First-principles data

Pd4S (P-421c, No. 114) by r²SCAN → Fermi velocity v_F (rms) 0.29 ×10⁶ m/s, ω_log 13 meV, coupling-weighted RMS phonon energy 17 meV, product λ⟨ω²⟩ of electron-phonon coupling strength and mean-square phonon energy 110 meV², median phonon energy weighted by α²F(ω)/ω 13 meV, highest phonon energy ħω_max 40 meV
NiIr8 (I4/mmm, No. 139) by PBEsol+SOC → Fermi velocity v_F (rms) 0.37 ×10⁶ m/s, ω_log 18 meV, coupling-weighted RMS phonon energy 19 meV, product λ⟨ω²⟩ of electron-phonon coupling strength and mean-square phonon energy 160 meV², median phonon energy weighted by α²F(ω)/ω 18 meV, highest phonon energy ħω_max 26 meV
Sc4SbTe3 (I4/mmm) by r²SCAN → Fermi velocity v_F (rms) 0.53 ×10⁶ m/s, ω_log 14 meV, coupling-weighted RMS phonon energy 16 meV, product λ⟨ω²⟩ of electron-phonon coupling strength and mean-square phonon energy 100 meV², median phonon energy weighted by α²F(ω)/ω 15 meV, highest phonon energy ħω_max 27 meV
LaPdHg (P-62m) by r²SCAN → Fermi velocity v_F (rms) 0.39 ×10⁶ m/s, ω_log 8.7 meV, coupling-weighted RMS phonon energy 10 meV, product λ⟨ω²⟩ of electron-phonon coupling strength and mean-square phonon energy 54 meV², median phonon energy weighted by α²F(ω)/ω 9.5 meV, highest phonon energy ħω_max 17 meV
NbPt2 (Immm, No. 71) by r²SCAN → Fermi velocity v_F (rms) 0.68 ×10⁶ m/s, ω_log 16 meV, coupling-weighted RMS phonon energy 18 meV, product λ⟨ω²⟩ of electron-phonon coupling strength and mean-square phonon energy 130 meV², median phonon energy weighted by α²F(ω)/ω 16 meV, highest phonon energy ħω_max 33 meV
LaRu2B2 (Fddd, No. 70) by r²SCAN → Fermi velocity v_F (rms) 0.34 ×10⁶ m/s, ω_log 21 meV, coupling-weighted RMS phonon energy 34 meV, product λ⟨ω²⟩ of electron-phonon coupling strength and mean-square phonon energy 460 meV², median phonon energy weighted by α²F(ω)/ω 18 meV, highest phonon energy ħω_max 90 meV
Nb5Al2C3 (R-3m, No. 166) by r²SCAN → Fermi velocity v_F (rms) 0.45 ×10⁶ m/s, ω_log 30 meV, coupling-weighted RMS phonon energy 43 meV, product λ⟨ω²⟩ of electron-phonon coupling strength and mean-square phonon energy 650 meV², median phonon energy weighted by α²F(ω)/ω 25 meV, highest phonon energy ħω_max 82 meV
Ti3ZnO (Cmcm, No. 63) by r²SCAN → Fermi velocity v_F (rms) 0.31 ×10⁶ m/s, ω_log 24 meV, coupling-weighted RMS phonon energy 29 meV, product λ⟨ω²⟩ of electron-phonon coupling strength and mean-square phonon energy 360 meV², median phonon energy weighted by α²F(ω)/ω 26 meV, highest phonon energy ħω_max 66 meV
Ca2PdZn2 (Immm, No. 71) by r²SCAN → Fermi velocity v_F (rms) 0.56 ×10⁶ m/s, ω_log 11 meV, coupling-weighted RMS phonon energy 15 meV, product λ⟨ω²⟩ of electron-phonon coupling strength and mean-square phonon energy 91 meV², median phonon energy weighted by α²F(ω)/ω 12 meV, highest phonon energy ħω_max 28 meV
Hf6RhSb2 (P-62m, No. 189) by PBEsol+SOC → Fermi velocity v_F (rms) 0.40 ×10⁶ m/s, ω_log 12 meV, coupling-weighted RMS phonon energy 14 meV, product λ⟨ω²⟩ of electron-phonon coupling strength and mean-square phonon energy 70 meV², median phonon energy weighted by α²F(ω)/ω 11 meV, highest phonon energy ħω_max 25 meV
Cu (Fm-3m) by r²SCAN → Fermi velocity v_F (rms) 1.15 ×10⁶ m/s, ω_log 19 meV, coupling-weighted RMS phonon energy 21 meV, product λ⟨ω²⟩ of electron-phonon coupling strength and mean-square phonon energy 55 meV², median phonon energy weighted by α²F(ω)/ω 20 meV, highest phonon energy ħω_max 32 meV
MoAs2 (C2/m, No. 12) by r²SCAN → Fermi velocity v_F (rms) 0.40 ×10⁶ m/s, ω_log 19 meV, coupling-weighted RMS phonon energy 22 meV, product λ⟨ω²⟩ of electron-phonon coupling strength and mean-square phonon energy 200 meV², median phonon energy weighted by α²F(ω)/ω 19 meV, highest phonon energy ħω_max 38 meV
ordered Zr3In0.25Al0.75 (P4/mmm, No. 123) by r²SCAN → Fermi velocity v_F (rms) 0.38 ×10⁶ m/s, ω_log 16 meV, coupling-weighted RMS phonon energy 18 meV, product λ⟨ω²⟩ of electron-phonon coupling strength and mean-square phonon energy 140 meV², median phonon energy weighted by α²F(ω)/ω 16 meV, highest phonon energy ħω_max 32 meV
ThRu (Cmcm) by r²SCAN → Fermi velocity v_F (rms) 0.52 ×10⁶ m/s, ω_log 8.9 meV, coupling-weighted RMS phonon energy 11 meV, product λ⟨ω²⟩ of electron-phonon coupling strength and mean-square phonon energy 59 meV², median phonon energy weighted by α²F(ω)/ω 10 meV, highest phonon energy ħω_max 21 meV
Zr3In (Pm-3m, No. 221) by r²SCAN → Fermi velocity v_F (rms) 0.43 ×10⁶ m/s, ω_log 14 meV, coupling-weighted RMS phonon energy 16 meV, product λ⟨ω²⟩ of electron-phonon coupling strength and mean-square phonon energy 110 meV², median phonon energy weighted by α²F(ω)/ω 16 meV, highest phonon energy ħω_max 24 meV
PdGa5 (I4/mcm, No. 140) by r²SCAN → Fermi velocity v_F (rms) 0.93 ×10⁶ m/s, ω_log 10 meV, coupling-weighted RMS phonon energy 13 meV, product λ⟨ω²⟩ of electron-phonon coupling strength and mean-square phonon energy 87 meV², median phonon energy weighted by α²F(ω)/ω 10 meV, highest phonon energy ħω_max 34 meV